First-principles data

LaZnAsO in P4/nmm, temperature: 300, grain: 20 | Boltzmann equation in PET-MAD, on a structure that the potential relaxed and DFT didn't | relative coherence contribution to the lattice thermal conductivity at 300 K (BTE, machine-learned potential) 2.21 % | Γ_4ph/Γ_total of heat-carrying modes (300 K, BTE, ML potential) 6.4 % | phonon mean free path at 50% cumulative lattice thermal conductivity at 300 K (BTE, machine-learning potential) 23.7 nm | phonon thermal conductivity along a at 300 K from the BTE with MLIP force constants 7.89 W/(m K) | κ_ph,b (300 K, MLIP + BTE) 7.89 W/(m K) | lattice thermal conductivity along the c axis at 300 K (BTE, MLIP) 2.59 W/(m K)
Sc5Si2Bi2 in Cmce | the bands' velocities (r2SCAN, with PBEsol's spin-orbit correction) | Drude plasma energy at the r2SCAN level, with any correction for the spin-orbit interaction 1.69 eV
YFe4P12 in Im-3 | r2SCAN meta-GGA | formation energy from the elements -0.54 eV/atom
BiO2 in C2/c, #15, (110)-oriented surface | r2SCAN meta-GGA | IP 5.13 eV
Nd2GaSe in Cmcm | Boltzmann equation in r2SCAN+rVV10 | fractional contribution of intermode tunnelling to κ_ph at T = 300 K from the phonon Boltzmann equation in r2SCAN 2.11 % | average frequency-normalised phonon linewidth at 300 K (Boltzmann transport, r2SCAN) 1.09 %
MnFeB2 in Amm2, #38 | r2SCAN, from the optical spectrum | Drude plasma frequency 5.02 eV
Li2Ca3Zn2P4 in P-3m1, #164 | BSE on r2SCAN | linear dichroism at the P 1s absorption edge 0.09 Mb | BSE core-exciton binding energy of the first P K-edge peak -1.3 eV
TiNbC2 in R-3m, (10-14) surface | r2SCAN meta-GGA | WF 3.83 eV
10H-ZnS | r2SCAN meta-GGA | BTE-calculated LTC along the a axis at 300 K using r2SCAN 30.48 W/(m K) | b-axis κ_l at T = 300 K obtained by solving the BTE with the r²SCAN functional 30.48 W/(m K) | r2SCAN BTE lattice thermal conductivity along c at 300 K 22.71 W/(m K) | r2SCAN BTE mean free path Λ_50 at 50% thermal conductivity accumulation at 300 K 313.5 nm | directionally averaged lattice thermal conductivity κ_l at 300 K for a monoisotopic composition (Peierls–Boltzmann equation, r2SCAN) 30.58 W/(m K) | four-phonon (4ph) share of scattering among the phonons responsible for heat transport at 300 K from the Peierls–Boltzmann equation in r2SCAN 17.4 % [lab value: ZnS (phase not stated): thermal conductivity 27 W/(m K) (grade ZnS(m)); ZnS (wurtzite, P63mc): thermal conductivity 27 W/(m K) (in the basal plane)]
Hf3Si2 in P4/mbm, #127, (111)-oriented surface | r2SCAN meta-GGA | specific surface energy 2.22 J/m^2
HfCuSiAs in P4/nmm, #129 | r2SCAN meta-GGA | B_0 136 GPa
MgMo2O5 in Cmcm, #63 | r2SCAN+U | elastic shear modulus 60 GPa | Young's modulus 160 GPa